Calculated properties

Task: estimate the harmonic transition-state theory on optB88-vdW//rev-vdW-DF2 result for H atom transfer from adsorbed CH3N(CH3)CH2CHN(CH3)CH3 to the Si-terminated NiSi2(111) surface, leaving CH3N(CH3)CH2CHN(CH2)CH3* (remark: the same calculation in rev-vdW-DF2 missed its lab check on barriers).
Answer: log10 k_fwd (s⁻¹) at 200 °C 2.9, log10 k_fwd (s⁻¹) at 300 °C 4.6, log10 k_fwd (s⁻¹) at 400 °C 5.8 and log10 of the backward rate constant in site⁻¹ s⁻¹ at 300 °C and unit coverages 4.8

Task: estimate the harmonic transition-state theory on r2SCAN+rVV10//rev-vdW-DF2 result for SiBrCl3* → SiCl3* + Br* on the Si-terminated C54-TiSi2(111) surface (remark: the same calculation in rev-vdW-DF2 missed its lab check on barriers).
Answer: log10 k_fwd (s⁻¹) at 200 °C 6.6, log10 k_fwd (s⁻¹) at 300 °C 7.6, log10 k_fwd (s⁻¹) at 400 °C 8.4, log10 of the backward rate constant in site⁻¹ s⁻¹ at 300 °C and unit coverages 0.3 and common logarithm of the reaction probability per molecule striking the surface from the gas at 300 °C -5.7